Relaxed structures from a DFT study of Pd on Ge's site in Ge4SeS3 (P-1)

They can include metastable forms and reference structures, such as a clean host or a free molecule. Learned potentials proposed many of the starting structures, and made any amorphous part.

A periodic cell (Ge31PdS24Se8, charge +2), relaxed in DD-RSH-CAM:
64
Lattice="2.3529 -11.3034 -0.0003 -11.5463 -0.0593 -0.0006 -3.515 2.8268 -10.6645" pbc="T T T"
Ge -7.053 -7.256 -9.636
Ge -2.411 -1.614 -9.601
Ge -4.551 -4.598 -9.48
Ge -7.997 -1.8 -9.419
Ge -11.575 1.127 -9.402
Ge -10.172 -4.715 -9.331
Ge -5.583 0.951 -9.349
S -2.982 -7.957 -9.098
Pd -12.134 -7.801 -9.059
S -12.473 -5.409 -9.127
S -6.946 -4.945 -9.116
S -10.357 -2.286 -9.076
S -4.683 -2.192 -9.132
S -7.99 0.624 -9.082
S -9.568 -7.808 -8.986
S -13.96 0.919 -9.043
Se -6.29 -7.781 -7.226
S -3.908 -5.049 -7.165
Se -1.782 -2.11 -7.156
S -10.952 0.654 -7.114
S -5.114 0.572 -6.962
S -9.709 -5.059 -6.931
Ge -1.55 -4.683 -6.854
Se -7.512 -2.156 -6.913
Ge -3.757 -7.439 -6.844
Ge -10.82 -1.752 -6.766
Ge -8.572 1.02 -6.774
Ge -7.342 -4.685 -6.672
Ge -4.993 -1.834 -6.713
Se -0.523 -7.85 -6.61
Ge -2.78 0.896 -6.613
Ge -9.559 -7.42 -6.516
Ge -5.332 -3.849 -3.976
Ge -8.856 -1.145 -4.013
Ge -3.108 -1.1 -3.975
Ge -9.98 -9.518 -3.938
Ge -4.175 -9.497 -3.948
Ge -7.722 -6.748 -3.911
Ge -1.967 -6.69 -3.852
Ge -11.093 -3.866 -3.939
Se -5.198 -6.385 -3.774
Se -12.156 -0.748 -3.755
S -2.965 -3.48 -3.659
Se -6.355 -0.718 -3.695
S -7.616 -9.145 -3.64
Se -10.979 -6.397 -3.64
S -8.727 -3.534 -3.628
S -1.824 -9.1 -3.525
S -9.283 -0.672 -1.659
S 1.106 -9.153 -1.561
S -4.731 -9.148 -1.593
S -5.792 -3.528 -1.589
S -0.05 -3.44 -1.555
S -3.476 -0.67 -1.61
S -8.076 -6.367 -1.548
S -2.343 -6.286 -1.52
Ge -7.101 -9.58 -1.321
Ge -4.75 -6.71 -1.256
Ge -8.172 -3.922 -1.283
Ge -2.449 -3.851 -1.277
Ge -11.649 -1.086 -1.29
Ge -1.223 -9.614 -1.236
Ge -10.419 -6.812 -1.193
Ge -5.851 -1.133 -1.232

A periodic cell (Ge31PdS24Se8, charge +2), relaxed in DD-RSH-CAM with forces of up to 0.17 eV/Å left:
64
Lattice="2.3529 -11.3034 -0.0003 -11.5463 -0.0593 -0.0006 -3.515 2.8268 -10.6645" pbc="T T T"
Ge -7.005 -7.343 -9.568
Ge -4.541 -4.59 -9.479
Ge -2.287 -1.711 -9.49
Ge -10.205 -4.657 -9.367
Ge -7.999 -1.78 -9.422
Ge -5.631 0.993 -9.389
Ge -11.518 1.051 -9.41
S -3.217 -7.937 -9.171
Pd -12.313 -7.591 -9.223
S -9.407 -7.852 -9.064
S -12.505 -5.174 -9.123
S -6.903 -4.979 -9.095
S -10.345 -2.248 -9.064
S -4.62 -2.204 -9.083
S -8.029 0.614 -9.073
S -13.868 0.677 -9.041
S -3.906 -5.094 -7.2
Se -6.335 -7.801 -7.143
S -10.938 0.609 -7.09
S -9.696 -5.076 -6.99
Se -1.731 -2.155 -7.043
S -5.117 0.587 -7.004
Ge -3.782 -7.488 -6.882
Se -7.491 -2.166 -6.935
Se -0.521 -7.832 -6.768
Ge -1.556 -4.701 -6.824
Ge -7.344 -4.697 -6.683
Ge -10.777 -1.786 -6.721
Ge -4.987 -1.807 -6.692
Ge -8.579 0.999 -6.737
Ge -9.563 -7.464 -6.63
Ge -2.783 0.94 -6.633
Ge -9.957 -9.51 -3.968
Ge -5.339 -3.833 -3.972
Ge -8.871 -1.116 -3.977
Ge -3.12 -1.079 -3.974
Ge -4.155 -9.479 -3.934
Ge -7.718 -6.734 -3.949
Ge -1.941 -6.728 -3.908
Ge -11.11 -3.885 -3.948
S -7.589 -9.13 -3.65
Se -5.212 -6.36 -3.729
Se -12.159 -0.744 -3.738
Se -6.371 -0.704 -3.663
Se -10.98 -6.407 -3.614
S -8.751 -3.505 -3.597
S -2.99 -3.464 -3.631
S -1.812 -9.11 -3.5
S 1.143 -9.163 -1.584
S -4.725 -9.128 -1.579
S -8.095 -6.333 -1.571
S -2.365 -6.264 -1.559
S -5.835 -3.504 -1.591
S -0.079 -3.447 -1.584
S -9.294 -0.669 -1.63
S -3.492 -0.676 -1.593
Ge -7.092 -9.556 -1.311
Ge -8.199 -3.917 -1.262
Ge -2.454 -3.857 -1.265
Ge -11.662 -1.105 -1.267
Ge -1.18 -9.605 -1.187
Ge -10.423 -6.835 -1.158
Ge -4.732 -6.704 -1.224
Ge -5.853 -1.112 -1.203

A periodic cell (Ge31PdS24Se8, charge -2), relaxed in HSE06:
64
Lattice="2.3529 -11.3034 -0.0003 -11.5463 -0.0593 -0.0006 -3.515 2.8268 -10.6645" pbc="T T T"
Pd -12.847 -7.221 -10.633
Ge -10.408 -4.62 -9.396
Ge -8.06 -1.773 -9.399
Ge -5.726 1.127 -9.368
Ge -6.806 -7.512 -9.334
Ge -4.47 -4.661 -9.313
Ge -13.737 -1.835 -9.347
Ge -11.462 0.989 -9.288
S -3.521 -7.872 -9.132
S -12.702 -4.934 -9.145
S -10.409 -2.184 -9.057
S -4.582 -2.23 -9.051
S -9.168 -7.921 -8.999
S -6.867 -5.072 -9.042
S -13.823 0.577 -9.014
S -8.123 0.616 -9.049
Se -0.586 -7.772 -7.076
S -9.791 -5.041 -7.052
S -3.921 -5.09 -7.011
S -5.177 0.639 -7.035
Se -6.324 -7.838 -6.856
Se -7.512 -2.182 -6.923
Se -1.753 -2.125 -6.868
S -10.923 0.598 -6.941
Ge -3.741 -7.515 -6.82
Ge -1.523 -4.706 -6.823
Ge -9.728 -7.445 -6.657
Ge -7.432 -4.721 -6.721
Ge -10.797 -1.8 -6.685
Ge -4.993 -1.745 -6.722
Ge -8.546 0.953 -6.688
Ge -2.814 1.109 -6.656
Ge -9.89 -9.551 -4.043
Ge -1.956 -6.733 -4.003
Ge -8.82 -1.179 -3.985
Ge -4.243 -9.497 -3.904
Ge -7.705 -6.808 -3.905
Ge -11.115 -3.864 -3.918
Ge -5.294 -3.873 -3.934
Ge -3.066 -1.089 -3.944
Se -10.981 -6.396 -3.755
S -1.87 -9.13 -3.682
Se -5.183 -6.401 -3.685
Se -6.33 -0.735 -3.733
S -8.714 -3.566 -3.649
S -2.933 -3.49 -3.608
Se -12.126 -0.72 -3.595
S -7.595 -9.184 -3.484
S 0.97 -9.022 -1.728
S -8.121 -6.326 -1.565
S -2.298 -6.324 -1.601
S -5.797 -3.537 -1.582
S -0.017 -3.478 -1.558
S -9.155 -0.787 -1.622
S -3.519 -0.625 -1.598
S -4.651 -9.204 -1.54
Ge -1.364 -9.503 -1.322
Ge 1.021 -6.627 -1.263
Ge -8.196 -3.911 -1.284
Ge -2.362 -3.903 -1.257
Ge -4.659 -6.811 -1.205
Ge -5.864 -1.112 -1.241
Ge -7.148 -9.742 -1.09
Ge -11.518 -0.967 -1.071

A periodic cell (Ge31PdS24Se8, charge -2), relaxed in DD-RSH-CAM with forces of up to 0.13 eV/Å left:
64
Lattice="2.3529 -11.3034 -0.0003 -11.5463 -0.0593 -0.0006 -3.515 2.8268 -10.6645" pbc="T T T"
Pd -12.802 -7.255 -10.642
Ge -10.425 -4.619 -9.401
Ge -13.731 -1.838 -9.351
Ge -8.068 -1.766 -9.405
Ge -5.727 1.13 -9.376
Ge -6.801 -7.519 -9.337
Ge -4.461 -4.673 -9.315
Ge -11.456 0.987 -9.294
S -3.527 -7.869 -9.127
S -12.72 -4.929 -9.144
S -10.419 -2.179 -9.057
S -4.583 -2.238 -9.057
S -8.129 0.626 -9.053
S -9.162 -7.923 -8.996
S -6.867 -5.072 -9.046
S -13.817 0.575 -9.014
Se -0.595 -7.767 -7.11
S -9.8 -5.033 -7.055
S -3.917 -5.081 -7.001
S -5.183 0.652 -7.035
Se -7.521 -2.178 -6.921
Se -1.766 -2.119 -6.859
S -10.93 0.6 -6.942
Se -6.327 -7.832 -6.848
Ge -3.743 -7.507 -6.809
Ge -1.518 -4.702 -6.813
Ge -7.436 -4.723 -6.72
Ge -10.803 -1.797 -6.673
Ge -4.991 -1.737 -6.723
Ge -8.554 0.953 -6.685
Ge -9.733 -7.437 -6.645
Ge -2.82 1.113 -6.65
Ge -9.9 -9.538 -4.049
Ge -1.976 -6.716 -3.99
Ge -8.807 -1.197 -4
Ge -3.064 -1.091 -3.953
Ge -4.252 -9.502 -3.917
Ge -7.706 -6.819 -3.907
Ge -11.11 -3.852 -3.932
Ge -5.285 -3.875 -3.937
S -1.885 -9.115 -3.676
Se -10.991 -6.382 -3.747
Se -5.178 -6.416 -3.69
S -8.707 -3.584 -3.651
Se -6.312 -0.746 -3.741
S -2.926 -3.492 -3.605
Se -12.118 -0.711 -3.61
S -7.598 -9.197 -3.488
S 0.969 -9.022 -1.727
S -8.119 -6.336 -1.557
S -2.302 -6.323 -1.586
S -5.794 -3.53 -1.582
S -0.018 -3.473 -1.557
S -9.124 -0.814 -1.626
S -3.504 -0.623 -1.597
S -4.661 -9.2 -1.539
Ge -1.363 -9.499 -1.311
Ge -8.194 -3.918 -1.273
Ge -4.675 -6.797 -1.19
Ge 1.02 -6.634 -1.248
Ge -2.374 -3.895 -1.243
Ge -5.858 -1.102 -1.233
Ge -7.13 -9.765 -1.101
Ge -11.494 -0.983 -1.086
